DFT results

trigonal Cs2La2OSe3 (P3m1) by LDA (VWN) → computed E_gap 1.41 eV
BaSrRhH5 (Imm2) by DFT (PBEsol) → θ_D from the mean sound velocity 296.7 K
orthorhombic CLiN (Pnma) by DFT (r2SCAN) (remark: doubtful: it relaxed to a cell whose proportions differ from the given one's by over 8%) → electron effective mass m* 1.05 m_0
rhombohedral NaO6SbSc2 (R3), in the NaSc2BiO6 lattice by hybrid DFT (HSE06) (remark: doubtful) → hole effective mass m_h* harmonically averaged over directions 7.976 m_0
trigonal Br4Cl2Ge3 (P-3m1), (0001) biaxial strain, ε_∥ = +3.6%, ε_⊥ = 0 by rev-vdW-DF2 → electron effective mass m* 0.48 m_0
tetragonal PtRuW2 (P4/mmm) by DFT (PBEsol) → E_form -0.17 eV atom⁻¹
Ta2Pt9Ni (P4/mmm) by DFT (PBEsol) → DOS near E_F (about ±0.4 eV) 0.759 states/eV per atom, DOS spin polarization near E_F -20.82 %, polycrystalline shear modulus in the Voigt-Reuss-Hill approximation 107.9 GPa, VRH Young's modulus 286.2 GPa, C11 376.1 GPa, C12 216.9 GPa
monoclinic Ag6In2Ni3 (C2/m) by hybrid DFT (HSE06) → computed E_gap 0.00 eV
tetragonal Ni2TaW5 (P-4m2) by PET-OMat-S (machine-learned potential) → bulk modulus B 263 GPa
triclinic C8CrTa4WZr2 (P-1), (001) biaxial strain, ε_∥ = +3%, ε_⊥ = 0 by hybrid DFT (HSE06) → magnetic moment 0.15 Bohr magnetons per atom
cubic FeLiNbSn (F-43m), (001) biaxial strain, ε_∥ = +1%, ε_⊥ = 0 by PET-OMat-S (machine-learned potential) → strain energy per atom 2.912 meV/atom, mean in-plane stress (negative in compression) 3.100 GPa
triclinic C4H4Cl2 (P-1), external pressure of 3 GPa by HSE06+D3 → maximum first-shell H–neighbour separation r_max 1.082 Å, volume change -18.72 %
tetragonal Br4C (I-42m), external pressure of 3 GPa by HSE06+D3 → volume change -24.60 %
tetragonal AlMoNb2 (P42/mmc) by DFT (PBEsol) → mean atomic volume 16.5 Å^3/atom
rhombohedral Cl6CoRh (R-3) by DFT (PBEsol) → DOS near E_F (about ±0.2 eV) 0.916 states/eV per atom, DOS spin polarization near E_F -48.73 %, maximum spin magnetic moment on a single atom 2.450 Bohr magnetons
B2 AlIr by hybrid DFT (HSE06) (remark: doubtful: the average over energy may be far from the value at the Fermi level itself, and can even change the other way) → DOS near E_F (about ±0.2 eV) 0.151 states/eV per atom
monoclinic Cl4H2Sn2 (P21/c) by HSE06+D3(BJ) → electron effective mass m* 1.50 m_0
tetragonal ClFYb (P4/nmm), external pressure of 3 GPa by hybrid DFT (HSE06) (remark: doubtful: two programs disagree under PBEsol; 4f levels left out) → computed direct band gap 7.266 eV
monoclinic Al8Ta2W (C2/m), uniaxial strain ∥ [001]: -1% by DFT (r2SCAN) → maximum first-shell Al–neighbour separation r_max 2.939 Å, average transverse strain 0.299 %
MoP2 (Cmc21) by rev-vdW-DF2 → DOS near E_F (about ±0.2 eV) 0.173 states/eV per atom
rhombohedral H5NaRb4 (R-3m) by SevenNet-0 (machine-learned potential) → polycrystalline shear modulus in the Voigt-Reuss-Hill approximation 3.41 GPa, VRH Young's modulus 9.47 GPa, C11 18.37 GPa, C12 15.09 GPa, C13 9.97 GPa, C33 22.30 GPa
HfNb2P (Cmcm) by LAK → DOS near E_F (about ±0.2 eV) 0.380 states/eV per atom
monoclinic BrCl4InK4 (Cm), biaxially strained by +2.4% in the (001) plane by SOGGA (remark: doubtful) → electron effective mass m* 0.68 m_0
rhombohedral C3Sb2Ta5 (R-3m) by hybrid DFT (HSE06) → DOS near E_F (about ±0.2 eV) 0.426 states/eV per atom
rhombohedral GdKSSe (R3m), in the KLaSSe lattice by PBEsol+U+SOC → magnetic moment 1.74 Bohr magnetons per atom
KCo2S2 (I4/mmm) by DFT (LDA) → DOS near E_F (about ±0.2 eV) 0.881 states/eV per atom, DOS spin polarization near E_F -41.76 %
tetragonal Al5Co2Ni2Ru (P4mm) by SevenNet-l3i5 (machine-learned potential) → bulk modulus B 180 GPa
rhombohedral Ba3NiO4 (R-3c), uniaxial strain ∥ [0001]: -1% by DFT (PBEsol) → magnetic moment 0.25 Bohr magnetons per atom
tetragonal Au4CuIn4 (I-42m) by DFT (PBEsol) → E_form -0.11 eV atom⁻¹
orthorhombic In5Y3 (Cmmm) by MACE-MPA-0 (machine-learned potential) → bulk modulus B 51 GPa
cubic CoCsO2 (Fd-3m) by DFT (LDA) → magnetic moment 0.42 Bohr magnetons per atom
orthorhombic Ge4MnSe5 (Immm) by DFT (r2SCAN) → mean atomic volume 21.8 Å^3/atom